{"compound": "foordite (SnNb2O6)", "system": "+4.5% biaxial strain in the (001) plane, other dimensions held", "method": "DFT (r2SCAN)", "remark": "doubtful", "energy relative to the unstrained cell [meV/atom]": 39.88}